DFT results

- the seventh transition state in the aqueous cleavage of the Si-N bond of Si(NH2)2F-NHSiH3 (a cluster model of silicon nitride) by water (helped by H3PO4), 3 further explicit waters, etchant at 1 mol/L, associative path; at this point: 2 H transfers: ωB97M-V/SMD//B3LYP-D4 Si-N Wiberg bond order (bond to the leaving group) 0.59, intrinsic atomic orbital charge on the central Si 1.79 e, intrinsic atomic orbital charge on the leaving N -1.09 e
- the first intermediate in the aqueous cleavage of the Si-N bond of Si(OH)3-NHSiH3 (a cluster model of silicon nitride) by water (helped by acetic acid), 3 further explicit waters, etchant at 1 mol/L, associative path; at this point: adduct: ωB97M-V/SMD//B3LYP-D4 Si-N Wiberg bond order (bond to the leaving group) 0.42, intrinsic atomic orbital charge on the central Si 1.85 e, intrinsic atomic orbital charge on the leaving N -0.93 e